Simulation summary

triclinic La6SiGe2Se3 (P-1), P incorporated on the Ge sublattice, 1 in 6 by PET-OMat-S (machine-learned potential) -> energy of substitution -1.89 eV
trigonal SrInP (P3m1), neutral In monovacancy, 27-atom cell, from the pure elements by AM05 (remark: doubtful: it includes the strain energy of another functional's geometry) -> defect formation energy 1.30 eV
hexagonal Sr2Au3Al6 (P-62m) by GGA-PBEsol -> average DOS within approximately ±0.4 eV of the Fermi level 0.430 states/eV per atom, G_VRH 27.86 GPa, E_VRH 74.28 GPa, single-crystal elastic constant C11 110.5 GPa, single-crystal elastic constant C12 58.74 GPa, single-crystal elastic constant C13 58.78 GPa
tetragonal WO3 (P-421m), Fe incorporated on the W sublattice, 1 in 8 by HSE (remark: doubtful) -> calculated largest E_g near the Fermi energy 0.973 eV; vs expt.: undoped WO3 (P21/c): band gap 2.6 eV